{"formula": "Mg2Ba", "case": "(10-10) slab, approximately 11 Å thick, with Cd on the outermost Mg sites", "xc": "DFT-PBEsol", "average nearest-neighbor distance [Å]": 3.259, "thickness between the outermost atoms [Å]": 9.445, "shortest interatomic distance between a substituted site and the remainder of the film [Å]": 2.946}
{"formula": "tetragonal InScN2 (110) surface", "sg": "P4/mmm, #123", "case": "9.1-Å-thick slab", "xc": "DFT (LDA)", "remark": "doubtful: the gap is so narrow that the bands may be crossed or inverted", "calculated min. direct gap [eV]": 0.622}
{"formula": "FeRh2Ni", "sg": "P-6m2", "xc": "DFT-PBEsol", "remark": "doubtful", "unit-cell edge length a [Å]": 2.613, "c-axis length [Å]": 8.126, "D_calc [g/cc]": 11.07, "average nearest-neighbor distance [Å]": 2.513, "shortest nearest-neighbor distance [Å]": 2.495}
{"formula": "rhombohedral CdCl2 (cadmium chloride)", "sg": "R-3m, #166", "case": "neutral native Cl interstitial (Cl_i), 48-site supercell, μ_Cd at the Cd-rich limit", "xc": "DFT (LDA)", "remark": "doubtful: it includes the strain energy of another functional's geometry", "E_form [eV]": 3.0}
{"formula": "orthorhombic SnGe", "sg": "Pmma, #51", "case": "neutral antisite Sn on the Ge sublattice (SnGe), supercell of 32 atoms", "xc": "DFT-PBEsol", "electronic DOS in a window of about ±0.4 eV centered on the Fermi energy [states/eV per atom]": 0.094}
{"formula": "orthorhombic NiAl3 (nickel trialuminide)", "sg": "Cmmm, #65", "case": "neutral Al-site vacancy (VAl) (next to 8 Al and 4 Ni), 48-site supercell, μ_Ni at the Ni-rich limit", "xc": "PET-OMat-S (machine-learned potential)", "E_form [eV]": 0.3}
{"formula": "B2 AlRu", "sg": "Pm-3m", "case": "(110) surface, 8.4 Å film", "xc": "DFT-PBE", "remark": "doubtful: it includes the strain energy of another functional's geometry", "surface formation energy [J m⁻²]": 2.2}
{"formula": "rhombohedral Sc6YN7", "sg": "R-3m, #166", "xc": "MACE-MPA-0 (machine-learned potential)", "bulk modulus B [GPa]": 183}
{"formula": "trigonal ZnCdS2 (11-20) surface", "sg": "P3m1, #156", "case": "8.0-Å-thick slab", "xc": "PET-MAD-S 1.6 (machine-learned potential)", "surface formation energy [J m⁻²]": 0.4}
{"formula": "trigonal Al2AsSb", "sg": "P3m1, #156", "case": "Ge at the Sb position (GeSb), 1 out of 9", "xc": "DFT-PBE", "unit-cell edge length a [Å]": 4.186, "c-axis length [Å]": 6.962, "average distance from the impurity site to the 4 nearest atoms [Å]": 2.471, "relative change in volume per atom [%]": -1.460}
{"formula": "monoclinic SnGe7Se5Te2S", "sg": "Pm, #6", "xc": "rev-vdW-DF2", "average bond length from Te to its 3 closest atoms [Å]": 2.844, "average bond length from S to its 3 closest atoms [Å]": 2.498}
{"formula": "orthorhombic Na4SeSO8", "sg": "F222, #22", "xc": "DFT-PBEsol", "electron effective mass [m0]": 0.66}
{"formula": "InTe", "sg": "P-6m2", "measured": "InTe (tetragonal, I4/mcm): electron mass = 0.09 m_e", "xc": "PBE+D3(BJ)", "remark": "doubtful: the gap is so narrow that the bands may be inverted", "electron effective mass [m0]": 0.05}
{"formula": "CrAlO2Cl2", "sg": "Pmm2", "xc": "PBE+D3(BJ)", "E_f [eV/atom]": -2.0}
{"formula": "SnSi3Ge4", "sg": "P-43m", "xc": "GFN1-xTB (tight binding)", "formation energy referenced to the F-43m phases of SiGe and SnGe [meV/atom]": -25.58}
{"formula": "trigonal Zn5MgO6", "sg": "P3m1, #156", "case": "neutral Zn-site vacancy (VZn) (site 3 of 5), supercell of 36 atoms", "xc": "DFT-r2SCAN", "remark": "doubtful: the moment doesn't fit the electron count, so bands are partly filled on this k-mesh", "total spin moment per cell [μ_B]": 1.81, "largest local magnetic moment (spin contribution) [μ_B]": 0.349}
{"formula": "rhombohedral GeTiO3", "sg": "R-3, #148", "case": "nanosheet, 1L", "xc": "rev-vdW-DF2", "remark": "doubtful", "electron effective mass [m0]": 3.75}
{"formula": "tetragonal CuSe (copper(II) selenide)", "sg": "P4/nmm, #129", "case": "neutral native Se interstitial (Se_i), supercell of 32 atoms", "xc": "PBE+D3(BJ)", "electronic DOS in a window of about ±0.4 eV centered on the Fermi energy [states/eV per atom]": 0.590}
{"formula": "tetragonal PbSiC2", "sg": "P-4m2, #115", "case": "neutral antisite Pb on the Si sublattice (PbSi), 32-atom cell, chemical potentials of the pure elements", "xc": "DFT-r2SCAN", "remark": "doubtful: it includes the strain energy of another functional's geometry", "E_form [eV]": 3.1}
{"formula": "Bi5Sb3S6Se6", "case": "nanosheet", "xc": "PET-OMat-S (machine-learned potential)", "remark": "doubtful: it includes the strain energy of another functional's geometry", "alloy formation energy referenced to the corresponding Bi4S3Se3 and Sb4S3Se3 sheets [meV/atom]": 3.157}
{"formula": "MnAu4", "sg": "I4/m", "case": "(110) surface, 9.1 Å film", "xc": "DFT-PBEsol", "electronic DOS in a window of about ±0.2 eV centered on the Fermi energy [states/eV per atom]": 0.368, "spin polarisation of the electronic states near the Fermi level [%]": -24.12, "largest local magnetic moment (spin contribution) [μ_B]": 3.988}
{"formula": "Al2InN3", "sg": "Cmc21", "case": "neutral N vacancy (3-fold site), 48-atom cell", "xc": "r2SCAN+D3(BJ)", "remark": "doubtful: the moment doesn't fit the electron count, so bands are partly filled on this k-mesh", "calculated largest E_g near the Fermi energy [eV]": 2.322, "calculated energy gap between occupied and unoccupied states [eV]": 0.000}
{"formula": "tetragonal InAlGa8As10", "sg": "P-4, #81", "xc": "DFT-PBEsol", "electron effective mass [m0]": 0.03}
{"formula": "MnP-type nickel monosilicide", "case": "neutral Ni-site vacancy (VNi), supercell of 32 atoms", "xc": "DFT-PBE", "average outward displacement of the defect's nearest neighbors [Å]": -0.048, "maximum host-atom displacement [Å]": 0.162}
{"formula": "hcp Ru", "sg": "P63/mmc", "case": "(10-10) surface, 14.0 Å film", "xc": "DFT-r2SCAN", "electronic DOS in a window of about ±0.2 eV centered on the Fermi energy [states/eV per atom]": 1.203}
{"formula": "tetragonal ZrHfN2", "sg": "P4/mmm, #123", "xc": "DFT-r2SCAN", "electronic DOS in a window of about ±0.4 eV centered on the Fermi energy [states/eV per atom]": 0.313, "modulus of rigidity (Hill average) [GPa]": 162.9, "Hill-averaged Young's modulus [GPa]": 408.6, "formation energy referenced to the Fm-3m phases of HfN and ZrN [meV/atom]": 4.491, "ν_H": 0.254, "polycrystalline P-wave velocity [km/s]": 6.860}
{"formula": "cubic Be3P2 (beryllium phosphide)", "sg": "Ia-3, #206", "xc": "r2SCAN+D3(BJ)-ATM", "E_f [eV/atom]": -0.3}
{"formula": "Zr2S3Te", "sg": "P3m1", "case": "under +3% of biaxial strain in the (0001) plane (on the ordered crystal's own axes)", "xc": "PBE+D3(BJ)", "electronic DOS in a window of about ±0.4 eV centered on the Fermi energy [states/eV per atom]": 0.498}
{"formula": "monoclinic Zn3HgCdPbSe6", "sg": "Cm, #8", "xc": "DFT-PBE", "average bond length from Cd to its 4 closest atoms [Å]": 2.697, "average bond length from Hg to its 4 closest atoms [Å]": 2.710}
{"formula": "rhombohedral Zr3Si3N8", "sg": "R3, #146", "case": "neutral Si-site vacancy (VSi), supercell of 28 atoms", "xc": "DFT-PBEsol", "average outward displacement of the defect's nearest neighbors [Å]": 0.435, "maximum host-atom displacement [Å]": 0.967}
{"formula": "orthorhombic CsBrF4 (cesium tetrafluorobromate)", "sg": "Immm, #71", "case": "neutral F-site vacancy (VF) (site 1 of 3), 24-atom cell, chemical potentials of the pure elements", "xc": "DFT-PBE", "remark": "doubtful: it includes the strain energy of another functional's geometry", "E_form [eV]": 2.4}
{"formula": "Bi2Te3 (bismuth telluride)", "case": "neutral Te-site vacancy (VTe) (3-fold site) in a sheet, supercell of 35 atoms", "xc": "DFT-PBE", "thickness between the outermost atoms [Å]": 7.538, "average outward displacement of the defect's nearest neighbors [Å]": -0.084, "maximum host-atom displacement [Å]": 0.142}